First-principles data

| compound | space group | functional | remark | result |
|---|---|---|---|---|
| Ba2Ag3InBi4 | P-4m2, tetragonal | r2SCAN+rVV10 | - | interband ε2 averaged over 800–2500 nm 15 |
| CsCr(SeO4)2 | P-3, trigonal | DFT (r2SCAN) | - | average electron effective mass 7.30 mₑ |
| Sc2PtSb | Amm2, orthorhombic | DFT (r2SCAN) | - | shortest Sc–Pt distance 2.63 Å; shortest Pt–Sb distance 2.81 Å |
| Y2CuSn2 | C2/m, monoclinic | DFT (r2SCAN) | metallic, and in good metals electrons carry most of the heat | B/G 1.82; vl 4.48 km/s; transverse sound velocity 2.52 km/s; average elastic wave velocity vm 2.80 km/s; T_Debye 290 K; theoretical minimum κL 0.64 W m⁻¹ K⁻¹ |
| MgZr2Ir9 | P4/mmm | DFT (r2SCAN) | - | volume per atom 15.2 Å³ per atom |
| KSrScSi2O7 | P21/c, monoclinic | DFT (r2SCAN) | - | computed VBM–CBM gap 5.66 eV |
| CuMnO3 | P-1, triclinic | r2SCAN+U | - | formation energy relative to the convex hull 11 meV/atom; density ρ 5.71 g cm⁻³ |
| BiMgFe2O6 | R3, rhombohedral | r2SCAN+U | - | elastic constant C11 283 GPa; elastic constant C12 133 GPa; elastic constant C13 102 GPa; elastic constant C33 219 GPa; elastic constant C44 69.8 GPa; elastic constant C14 9.6 GPa |
| Ta2Ru3Ga | P4/mmm, tetragonal | DFT (r2SCAN) | - | tantalum 5d occupation number per atom 3.7; DOS-weighted average of E − EF over occupied Ta 5d states -3.88 eV; ruthenium 4d occupation number per atom 7.3; DOS-weighted average of E − EF over occupied Ru 4d states -3.49 eV; gallium 4s occupation number per atom 1.0; DOS-weighted average of E − EF over occupied Ga 4s states -8.12 eV |
| Sc2Cr4Fe3C3 | C2/c, monoclinic | DFT (r2SCAN) | - | plasma frequency 1.22 eV; rms band velocity at the Fermi level 1.04 ×10⁵ m/s; ρ0λ product 37.5 ×10⁻¹⁶ Ω m²; smallest principal plasma frequency 0.77 eV; plasma frequency along the direction where it is highest 1.48 eV; ρλ along the most favorable axis 27.8 ×10⁻¹⁶ Ω m² |
| V2CuGa | P4/mmm, tetragonal | DFT (r2SCAN) | - | imaginary dielectric function ε2 (interband only) at 3 eV 20; imaginary dielectric function ε2 (interband only) at 5 eV 9.9 |
| Y5Fe2Te2 | Cmcm, orthorhombic | r2SCAN+rVV10 | - | elastic constant C11 111 GPa; elastic constant C12 39.5 GPa; elastic constant C13 30.0 GPa; elastic constant C22 106 GPa; elastic constant C23 46.3 GPa; elastic constant C33 114 GPa |
| Na2Ba6Si4O15 | P21/c | DFT (r2SCAN) | - | elastic constant C46 3.7 GPa |
| LiIn3Cl6 | Fm-3m, cubic | r2SCAN+rVV10 shifted to the HSE06 gap | - | refractive index n (λ → ∞) 2.00; high-frequency dielectric constant ε∞ 3.98; n(589 nm) 2.06; νd 22; direct absorption edge (α = 1 μm⁻¹) 4.52 eV; computed excess of the optical onset over the energy gap 1.01 eV |
| Ca2Pd4Al3 | Cmce | DFT (r2SCAN) | - | shortest Pd–Al distance 2.52 Å; shortest Ca–Pd distance 2.97 Å |
| Mg4PtSn | C2/c, monoclinic | DFT (r2SCAN) | - | density of states at the Fermi level with spin-orbit coupling 0.33 per eV per atom |
| SrFeO2I | C2/m | r2SCAN+U | - | volume per atom 23.4 Å³ per atom |
| Cs5TaO4F2 | Amm2, orthorhombic | r2SCAN+rVV10 | - | average electron effective mass 0.56 mₑ |
| Ba3YIrO6 | R-3c | GW (G0W0@r2SCAN) | - | computed VBM–CBM gap 3.62 eV |
| LaCu2Ga5 | Immm, orthorhombic | DFT (r2SCAN) | - | gallium 4s occupation number per atom 1.1; DOS-weighted average of E − EF over occupied Ga 4s states -6.61 eV; gallium 4p occupation number per atom 2.2; DOS-weighted average of E − EF over occupied Ga 4p states -3.89 eV |
| Nb5As3 | Pnma, orthorhombic | DFT (r2SCAN) | - | shortest Nb–As distance 2.54 Å |
| V3Cr3B4 | Amm2, orthorhombic | DFT (r2SCAN) | - | elastic constant C11 553 GPa; elastic constant C12 148 GPa; elastic constant C13 148 GPa; elastic constant C22 569 GPa; elastic constant C23 176 GPa; elastic constant C33 580 GPa |
| Bi4NiS7 | C2/m, monoclinic | DFT (r2SCAN) | - | average net Bader charge per Bi atom 1.36 e; average net Bader charge per Ni atom 0.89 e; average net Bader charge per S atom -0.91 e |
| K3CaZn2F9 | P-3m1 | DFT (r2SCAN) | - | shortest Zn–F distance 2.00 Å; shortest Ca–F distance 2.20 Å; shortest K–F distance 2.87 Å |